Simulation summary

C substituting for Si near the interface of nitrided SiO2 with 4H-SiC(11-20), depth 2.3 Å on the 4H-SiC side of interface 1, 3C+1N coordination; TASK (remark: one site in one model; shallow levels aren't counted); trap charge state in equilibrium with EF at Ev of 4H-SiC 0.00 e; q(EF = EC), 4H-SiC -1 e